Computed values

- In replacing Al near the interface of an amorphous Al₂O₃ layer on amorphous InGa₃Zn₂O₈, 0.0 Å into the amorphous InGa3Zn2O8 from interface 2, at a site bonded to 4 O: HISS (remark: one site in one model; shallow levels aren't counted) stable charge with the Fermi level at the VBM of amorphous InGa3Zn2O8 2 e, stable charge with the Fermi level at the CBM of amorphous InGa3Zn2O8 0.00 e